DFT results

ScCd₃(0001) surface (P6₃/mmc), 4.8 Å film by rev-vdW-DF2 (remark: doubtful: it includes the strain energy of another functional's geometry) -> surface energy 0.93 J/m^2
YNi2Si2 (I4/mmm), (100) surface, 4.0 Å film by DFT-r2SCAN -> workfunction 4.33 eV